DFT (r2SCAN) run on Cu₁₂Sb₃AsS₁₆ (space group No. 38) finished: bulk modulus = 78 GPa
r2SCAN+rVV10 run on Ba₆RhPd (space group No. 12) finished: bulk modulus = 13 GPa
DFT (r2SCAN) run on ordered ZrGe₀.₇₅Si₀.₂₅ (space group No. 6) finished: bulk modulus = 136 GPa
DFT (r2SCAN) run on Ba₂CuWO₆ (space group No. 139) finished: bulk modulus = 129 GPa
r2SCAN+U run on Co3In2O8 (space group C2/m) finished: bulk modulus = 200 GPa
DFT (r2SCAN) run on ordered SrCuSb₀.₅As₀.₅ (space group No. 187) finished: bulk modulus = 58 GPa
DFT (r2SCAN) run on dititanium carbide (Ti₂C) (space group No. 62) finished: bulk modulus = 167 GPa
DFT (r2SCAN) run on Ti₄BC₂ (space group No. 63) finished: bulk modulus = 208 GPa
DFT (r2SCAN) run on Cu₃Au₃Ga (space group No. 176) finished: bulk modulus = 145 GPa
DFT (r2SCAN) run on MgZr₅N₆ (space group No. 12) finished: bulk modulus = 245 GPa
DFT (r2SCAN) run on AgMg3Se4 (space group Pm-3m) finished: bulk modulus = 70 GPa
DFT (r2SCAN) run on NbNi₉Cu₂ (space group No. 123) finished: bulk modulus = 212 GPa
DFT (r2SCAN) run on Cr₂VS₄ (space group No. 12) finished: bulk modulus = 80 GPa
DFT (r2SCAN) run on Ca₂PdRuO₆ (space group No. 12) finished: bulk modulus = 167 GPa
DFT (r2SCAN) run on Sr₄TiRuO₈ (space group No. 65) finished: bulk modulus = 134 GPa
DFT (r2SCAN) run on Ag6AuIn (space group P-6m2) finished: bulk modulus = 104 GPa
DFT (r2SCAN) run on Y₂AuZn₇ (space group No. 115) finished: bulk modulus = 90 GPa
r2SCAN+rVV10 run on La₈AsP₃Se₄ (space group No. 166) finished: bulk modulus = 76 GPa
r2SCAN+rVV10 run on TeS (space group No. 19) finished: bulk modulus = 10 GPa
r2SCAN+rVV10 run on NbSbSe4 (space group C2/m) finished: bulk modulus = 34 GPa
DFT (r2SCAN) run on Sr₂CaPN (space group No. 123) finished: bulk modulus = 58 GPa
r2SCAN+rVV10 run on Mg(O₂)F₂ (space group No. 12) finished: bulk modulus = 25 GPa
DFT (r2SCAN) run on AuInGa (space group No. 129) finished: bulk modulus = 77 GPa
DFT (r2SCAN) run on gallium tantalate (GaTaO₄) (space group No. 33) finished: bulk modulus = 215 GPa
DFT (r2SCAN) run on Sc₆Ir₅Cu (space group No. 71) finished: bulk modulus = 163 GPa
DFT (r2SCAN) run on Sr2RhRuO8 (space group P1) finished: bulk modulus = 62 GPa
DFT (r2SCAN) run on Ca₃Rh₈In (space group No. 160) finished: bulk modulus = 148 GPa
r2SCAN+rVV10 run on Rb₂Nb₃Cl₉ (space group No. 12) finished: bulk modulus = 16 GPa
DFT (r2SCAN) run on BaAgScS₃ (space group No. 11) finished: bulk modulus = 55 GPa
DFT (r2SCAN) run on MnPd₁₂Cu₃ (space group No. 123) finished: bulk modulus = 175 GPa
DFT (r2SCAN) run on CaMg₁₁Ag (space group No. 12) finished: bulk modulus = 40 GPa
DFT (r2SCAN) run on La3Ni2B2N3 (space group I4/mmm) finished: bulk modulus = 153 GPa